With DFT (PBEsol), we obtain for K<sub>2</sub>LiBi in Cmcm, no. 63 a hole mass (harmonic mean over directions) of 1.395 m_e, a shear modulus (Hill average) of 8.27 GPa, a Young's modulus (Hill average) of 20.78 GPa, a Poisson's ratio (Hill average) of 0.256 and a longitudinal speed of sound in a polycrystal of 2.740 km/s.
Calculations on La<sub>2</sub>Ir<sub>3</sub>GaSi<sub>4</sub> in P-4m2, no. 115 (P = 3 GPa) with PET-MAD-S 1.6 (machine-learned potential) yield a volume of 17.5 Å³/atom.